{"compound": "Na2Au3", "space_group": "Immm", "system": "(100) surface, 9.5 Å film", "method": "DFT (LDA)", "work function [eV]": 4.2}
{"compound": "WMo₂", "system": "film, in (001) orientation,, slab thickness ca. 13 Å, Miller indices {110} referred to the underlying cubic lattice", "method": "DFT-PBE", "work function [eV]": 4.5}
{"compound": "SiC", "space_group": "P3m1", "system": "(11-20) surface, 7.7 Å film", "method": "optB88-vdW", "work function [eV]": 5.2, "expt.": "SiC (phase not stated): work function 3.5 eV (apparent (Richardson) work function, thermionic emission)"}
{"compound": "BaCr₂As₂", "space_group": "I4/mmm", "system": "(101) face, slab thickness = 11.5 Å", "method": "DFT-PBEsol", "remark": "not the ground state", "work function [eV]": 4.1}
{"compound": "Pb₂CGe", "space_group": "P6₃mc", "system": "(101̄0) face, slab thickness = 7.1 Å", "method": "DFT-PBEsol", "work function [eV]": 4.2}
{"compound": "TiNbO4", "space_group": "Cmmm", "system": "(010) surface, 10.2 Å film", "method": "DFT-r2SCAN", "work function [eV]": 4.2}
{"compound": "Mn₃Sn", "space_group": "P6₃/mmc", "system": "(0001) face, slab thickness = 6.4 Å", "method": "DFT-r2SCAN", "remark": "doubtful", "work function [eV]": 4.3}
{"compound": "protactinium diantimonide", "space_group": "P4/nmm", "system": "(100) face, slab thickness = 6.4 Å", "method": "DFT-r2SCAN", "work function [eV]": 3.9}
{"compound": "WTiSi2", "space_group": "P-6m2", "system": "(010) surface, 8.9 Å film", "method": "DFT-r2SCAN", "work function [eV]": 3.8}
{"compound": "W₂CoNi", "space_group": "Pmmm", "system": "(110) face, slab thickness = 8.7 Å", "method": "revPBE", "work function [eV]": 4.9}
{"compound": "TiV3O8", "space_group": "Immm", "system": "(001) surface, 9.8 Å film", "method": "DFT-PBEsol", "work function [eV]": 5.4}
{"compound": "PbBi", "space_group": "P4/mmm", "system": "(110) face, slab thickness = 12.5 Å", "method": "DFT-r2SCAN", "work function [eV]": 3.9}
{"compound": "h-TiAl₂", "system": "(100) face, slab thickness = 3.9 Å", "method": "DFT-PBEsol", "work function [eV]": 4.2}
{"compound": "MnRuP₂", "space_group": "P2₁/m", "system": "(001) face, slab thickness = 12.0 Å", "method": "DFT-PBEsol", "remark": "doubtful", "work function [eV]": 5.1}
{"compound": "FeCoNi", "space_group": "Imm2", "system": "(010) surface, 5.3 Å film", "method": "DFT-PBE", "work function [eV]": 4.7}
{"compound": "Cu₃Ga", "space_group": "P6₃/mmc", "system": "(0001) face, slab thickness = 6.4 Å", "method": "PW91", "work function [eV]": 4.7}
{"compound": "CoCuGe₂", "space_group": "Pmn2₁", "system": "(100) face, slab thickness = 5.3 Å", "method": "DFT-PBE", "work function [eV]": 4.3}
{"compound": "HfTeS₂", "system": "atomically thin sheet", "method": "DFT (LDA)", "work function [eV]": 4.8}
{"compound": "TaS2", "system": "sheet", "method": "DFT-PBEsol", "work function [eV]": 6.0}
{"compound": "IrCoSi₂", "system": "film, in (001) orientation,, ca. 9 Å thick", "method": "PBE+SOC", "work function [eV]": 4.7}
{"compound": "WC-type NbN", "space_group": "P-6m2", "system": "(11-20) surface, 8.8 Å film", "method": "r2SCAN+SOC", "work function [eV]": 4.1, "expt.": "NbN (phase not stated): work function 3.92 eV"}
{"compound": "CsCl-type LiAg", "space_group": "Pm3̄m", "system": "(110) face, slab thickness = 11.2 Å", "method": "DFT (LDA)", "work function [eV]": 3.8}
{"compound": "ZrSSe", "system": "neutral vacancy on the selenium sublattice (V_Se) in a sheet, 36-atom host supercell", "method": "DFT-PBEsol", "work function [eV]": 5.1}
{"compound": "MoRu", "space_group": "P6̄m2", "system": "(112̄0) face, slab thickness = 6.8 Å", "method": "optB88-vdW", "work function [eV]": 4.2}
{"compound": "Ti₃CrN₄", "space_group": "C2/m", "system": "(010) face, slab thickness = 4.4 Å", "method": "DFT-PBEsol", "work function [eV]": 3.7}
{"compound": "PdNi", "space_group": "C2/m", "system": "(100) face, slab thickness = 17.4 Å", "method": "DFT-PBE", "work function [eV]": 5.0}
{"compound": "ZrTa₂C₃", "space_group": "Immm", "system": "(010) face, slab thickness = 9.1 Å", "method": "DFT (LDA)", "work function [eV]": 3.5}
{"compound": "GaSnTe₂", "space_group": "P4/mmm", "system": "(110) face, slab thickness = 6.1 Å", "method": "rev-vdW-DF2", "work function [eV]": 4.6}
{"compound": "dhcp aluminum", "space_group": "P6₃/mmc", "system": "(0001) face, slab thickness = 16.4 Å", "method": "SCAN", "work function [eV]": 4.1, "expt.": "Al (fcc, Fm-3m): work function 4.08 eV"}
{"compound": "calcium monosilicide", "system": "film, in (100) orientation,, ca. 11 Å thick", "method": "DFT-r2SCAN", "work function [eV]": 3.6}
{"compound": "L12 hafnium trialuminide", "space_group": "Pm3̄m", "system": "(111) face, slab thickness = 11.7 Å", "method": "DFT-r2SCAN", "work function [eV]": 4.4}
{"compound": "β-LiPb", "system": "(110) face, slab thickness = 17.6 Å", "method": "DFT-PBE", "work function [eV]": 3.6}